Simulation summary

Compound	Case	Functional	Remark	Result
Si dangling bond backed by two O and one Si near the SiO₂/Si(001) interface (model 2)	0.9 Å into the amorphous SiO2 from interface 1, total charge +1, reaction: Si-H + H in a bond of the channel → bare Si + H2	r2SCAN meta-GGA	one path at one site in one model; the bonds that change differ from those named; the same calculation in HSE06 missed its lab check	initial-state energy relative to the isolated neutral dangling bond, gas-phase H₂ and a hole at the Si valence-band maximum -0.46 eV; energy of the transition state with respect to a lone neutral dangling bond, a free H₂ molecule and a hole at the Si VBM 0.91 eV
Si dangling bond with two Si and one O back bonds near the Si(001)/Al₂O₃ interface	0.6 Å into the Si from interface 1, the upper (001) face of Si against Al2O3, total charge +1, reaction: Si-H + H on an anion → bare Si + H2	r2SCAN meta-GGA	one path at one site in one model; the same calculation in HSE06 missed its lab check	initial-state energy relative to the isolated neutral dangling bond, gas-phase H₂ and a hole at the Si valence-band maximum -1.14 eV; energy of the transition state with respect to a lone neutral dangling bond, a free H₂ molecule and a hole at the Si VBM -0.05 eV; EFS relative to isolated DB⁰ + H₂(g) + h⁺ at the Si VBM -0.11 eV
unsaturated bond on a Si atom bonded to three other Si atoms, close to the interface of HfO₂ on Si(001)	0.6 Å into the Si from interface 1, the upper (001) face of Si against HfO2, total charge +1, reaction: among the atoms of Si-H + H on an anion, a step that breaks Si-H and O-H and forms Si-H and O-H	r2SCAN meta-GGA	one path at one site in one model; the reactants have a lower arrangement; the same calculation in HSE06 missed its lab check	initial-state energy relative to the isolated neutral dangling bond, gas-phase H₂ and a hole at the Si valence-band maximum -1.01 eV
unsaturated bond on a Si atom bonded to three other Si atoms, close to the interface of HfSiO₄ on Si(001)	0.5 Å into the Si from interface 2, the lower (001) face of Si against HfSiO4, total charge +1, reaction: Si-H + H in a bond of the channel → bare Si + H2	HSE06 hybrid DFT	one path at one site in one model; the H2 is bound to the site; this method missed its lab check	initial-state energy relative to the isolated neutral dangling bond, gas-phase H₂ and a hole at the Si valence-band maximum -0.37 eV; energy of the transition state with respect to a lone neutral dangling bond, a free H₂ molecule and a hole at the Si VBM 0.37 eV; EFS relative to isolated DB⁰ + H₂(g) + h⁺ at the Si VBM -0.18 eV